DFT results

We ran rev-vdW-DF2 on Se-site P in free-standing GaSe single layer (remark: not checked against measurements) and found that its formation energy when neutral (from black P and solid Se) is 1.63 eV.
When an adatom of H on free-standing monolayer PdS2 (pentagonal) is calculated with rev-vdW-DF2 (remark: not checked against measurements), the formation energy when neutral (from H2 gas) is 0.95 eV.
We ran rev-vdW-DF2 on Hf on Mo's site in free-standing monolayer 2H-MoS2 (remark: not checked against measurements) and found that its formation energy when neutral (from hcp Hf and bcc Mo) is -0.13 eV.
When Re_W in freestanding 1L WSe2 (2H phase, biaxial strain ε = +4%) is calculated with r²SCAN+rVV10 (remark: depends on the cell's size; a lower bound, as the guest's own compounds aren't counted; not checked against measurements), the formation energy when neutral (W-rich, with Re from hcp Re) is 1.33 eV and the formation energy when neutral (Se-rich, with Re from hcp Re) is -0.16 eV.
We ran r²SCAN+rVV10 on an adatom of F on free-standing monolayer h-BN (remark: not checked against measurements) and found that its formation energy when neutral (from F2 gas) is -0.76 eV.
We ran rev-vdW-DF2 on W-substitutional Y in freestanding ML 2H-WS2 (remark: not checked against measurements) and found that its formation energy when neutral (from hcp Y and bcc W) is 0.85 eV.
We ran HSE06 on Mo-substitutional Nb in freestanding ML 2H-MoTe2 (remark: not checked against measurements) and found that its formation energy when neutral (from bcc Nb and bcc Mo) is -0.57 eV.
When Se-substitutional Si in freestanding ML 2H-MoSe2 is calculated with HSE06 (remark: not checked against measurements), the formation energy when neutral (from diamond-structure Si and solid Se) is 2.88 eV.
When magnesium atom replacing tin in a free-standing 1T-SnS2 monolayer is calculated with HSE06 (remark: a lower bound, as the guest's own compounds aren't counted; not checked against measurements), the formation energy when neutral (Sn-rich, with Mg from hcp Mg) is -0.18 eV and the formation energy when neutral (S-rich, with Mg from hcp Mg) is -1.54 eV.
We ran HSE06 on S-site As in free-standing GaS single layer (remark: a lower bound, as the guest's own compounds aren't counted; not checked against measurements) and found that its formation energy when neutral (Ga-rich, with As from solid As) is 0.61 eV and its formation energy when neutral (S-rich, with As from solid As) is 2.16 eV.
We ran rev-vdW-DF2 on Pt at the Pd site of monolayer PdSe2 in the pentagonal phase (free-standing) (remark: not checked against measurements) and found that its formation energy when neutral (from fcc Pt and fcc Pd) is -0.01 eV.
When aluminum ad-atom on a free-standing InSe sheet one layer thick is calculated with HSE06 (remark: depends on the cell's size; the same atoms are lower as another defect; not checked against measurements), the formation energy when neutral (from fcc Al) is 2.26 eV.
We ran rev-vdW-DF2 on bromine atom replacing sulfur in a free-standing 1T-HfS2 monolayer (remark: depends on the cell's size; not checked against measurements) and found that its formation energy when neutral (from solid Br and α-S) is 0.35 eV.
When arsenic atom replacing sulfur in a free-standing 1T-PtS2 monolayer is calculated with HSE06 (remark: a hybrid suits the metal reservoir poorly; a lower bound, as the guest's own compounds aren't counted; not checked against measurements), the formation energy when neutral (Pt-rich, with As from solid As) is 0.56 eV and the formation energy when neutral (S-rich, with As from solid As) is 1.28 eV.
We ran rev-vdW-DF2 on B on P's site in free-standing monolayer phosphorene (remark: not checked against measurements) and found that its formation energy when neutral (from α-B and black P) is 0.70 eV and its formation energy when neutral (with P from the monolayer itself and the rest from the elements) is 0.80 eV.